Simulation summary

| formula | space group | functional | atomic volume at 300 K with phonon contributions (r2SCAN+U) [A^3/atom] |
|---|---|---|---|
| O₆Pt₂Ti | Pnnm | r2SCAN+U, at 300 K with vibrations | 10.78 |